Calculated properties

With transition-state theory on r2SCAN+rVV10, we obtain for the reaction MoO2(acac)2 → MoO(acac)2* + O* (MoO2(acac)2 = bis(acetylacetonato)dioxomolybdenum) at a full inhibitor layer of aniline (bound by aniline → C6H6N* + ½ H2; 2.7 per nm²) on bare W(110) (1.48 nm² cell, gas at 10 Pa) (remark: not checked against measurements; a higher saddle may lie on the way; from a constrained structure, not a true saddle; with estimated vibrations) an activation energy for reaction out of the adsorbed state from the Arrhenius equation at 250 °C of 0.40 eV, a log10 of the frequency factor for reaction of the adsorbed molecule in s⁻¹ at 250 °C of 13.4, a log10 of the rate constant from the adsorbed state in s⁻¹ at 250 °C of 9.6, a log10 of the backward rate constant (s⁻¹) at 250 °C of 9.1 and a log10 of the forward turnover frequency in s⁻¹ at 250 °C, neglecting the reverse reaction of 4.1.
Calculations on the reaction MoCl5 → MoCl4* + Cl* at a full inhibitor layer of 2,2,6,6-tetramethyl-3,5-heptanedione (enol) (bound by Hthd → C11H19O2* + ½ H2; 1.7 per nm²), less one molecule per cell, on bare TiN(100) (1.78 nm² cell, gas at 10 Pa) with transition-state theory on rev-vdW-DF2//r2SCAN+rVV10 (remark: not checked against measurements; its electronic state is in doubt; with estimated vibrations) yield an activation energy for reaction out of the adsorbed state from the Arrhenius equation at 400 °C of 0.90 eV, a log10 of the rate constant from the adsorbed state in s⁻¹ at 400 °C of 6.5, a log10 of the backward rate constant (s⁻¹) at 400 °C of 6.7 and a log10 of the forward turnover frequency in s⁻¹ at 400 °C, neglecting the reverse reaction of 4.1.
With transition-state theory on rev-vdW-DF2//r2SCAN+rVV10, we obtain for the reaction C5H14NSi* → CH2* + C4H12NSi* at a full inhibitor layer of (dimethylamino)trimethylsilane (bound by SiMe3(NMe2) → SiC5H14N* + ½ H2; 1.9 per nm²) on bare copper(110) (surface cell area 1.08 nm²) (remark: r2SCAN+rVV10 missed its lab check on layers' densities and losses; the products may lie far above their lowest places; the saddle may be that of another motion; with estimated vibrations) a log10 of the backward rate constant (s⁻¹) at 250 °C of 11.3.
Calculations on the reaction C6H6N* + H* → aniline at a full inhibitor layer of aniline (bound by aniline + NH2* → C6H6N* + NH3; 3.8 per nm²) on (001)-oriented monoclinic HfO₂ with an aminated surface of 3.8 NH₂ bridges and 3.8 OH bridges per nm² (surface cell area 1.06 nm²) with r2SCAN+rVV10 (remark: the slab has a lower form) yield a Bader charge of the reacting O atom at the transition state of -1.32 e, a Bader charge of the reacting H atom at the transition state of 0.58 e and a Bader charge of the reacting N atom at the transition state of -1.36 e.
With rev-vdW-DF2//r2SCAN+rVV10, we obtain for tetrakis(dimethylamido)hafnium adsorbed on Ru(0001)-(1×1)-H with H in fcc sites (surface cell area 1.01 nm²) (remark: not checked against measurements) a non-dissociative adsorption energy (negative if bound) of -0.92 eV.
With optB88-vdW//r2SCAN+rVV10, we obtain for bis(ethylbenzene)molybdenum adsorbed on amorphous SiO₂ bearing 4.1 fluorine atoms per square nanometer (surface cell area 1.45 nm²) (remark: not checked against measurements; a structure isn't fully relaxed; one patch of a glass that a learned potential made; the slab has a lower form) a non-dissociative adsorption energy (negative if bound) of -1.00 eV.